Computed values

Crystal	Space group	Case	Theory	Result
PbS2	I4/mcm	neutral S vacancy, S-rich	r²SCAN	unrelaxed defect formation energy 1.13 eV; variation of the total magnetic moment 0.0 μB
mullite-type Bi2Al4O9	-	V_O^{0} center, 4g site at (0.14, 0.07, 0), under O-rich conditions	r²SCAN	unrelaxed defect formation energy 5.74 eV; variation of the total magnetic moment 0.0 μB
V2CP MAX phase	-	v_V^{0} center, V-rich growth conditions	r²SCAN	unrelaxed defect formation energy 3.92 eV; variation of the total magnetic moment 0.0 μB
monoclinic Ag2HgGeS4	Pc	V_Hg^{0} center, Hg-rich growth conditions	r²SCAN	unrelaxed defect formation energy 2.50 eV; variation of the total magnetic moment 0.0 μB
α-MnTe	P63/mmc	neutral Mn vacancy, Mn-rich	r2SCAN+rVV10	unrelaxed defect formation energy 1.12 eV
LN-type zinc metatitanate	-	V_O^{0} center, O-rich growth conditions	r²SCAN	unrelaxed defect formation energy 5.85 eV; variation of the total magnetic moment 0.0 μB
monoclinic Y2Cr2C3	C2/m	V_Y^{0} center, Y-rich growth conditions	r²SCAN	unrelaxed defect formation energy 4.65 eV; variation of the total magnetic moment 2.7 μB
TaW3	Immm	neutral W vacancy, site 2c at 0.5 0.5 0, W-rich	r²SCAN	unrelaxed defect formation energy 4.29 eV; variation of the total magnetic moment 0.0 μB
monoclinic Ca7Ge2NbN9	P21/m	V_Ca^{0} center, Wyckoff position 2e at (0.09, 0.25, 0.2), Ca-rich limit	r²SCAN	unrelaxed defect formation energy 6.72 eV; variation of the total magnetic moment 1.9 μB
SrPd2P2	I4/mmm	neutral P vacancy, P-rich	r²SCAN	unrelaxed defect formation energy 2.28 eV; variation of the total magnetic moment 0.0 μB
orthorhombic TaCoP	Pnma	V_Co^{0} center, Co-rich growth conditions	r²SCAN	unrelaxed defect formation energy 1.02 eV; variation of the total magnetic moment -2.8 μB
NbTe4	P4/ncc	neutral Te vacancy, site 16g at 0.03 0.15 0.67, Te-rich	r2SCAN+rVV10	unrelaxed defect formation energy 1.46 eV; variation of the total magnetic moment 0.0 μB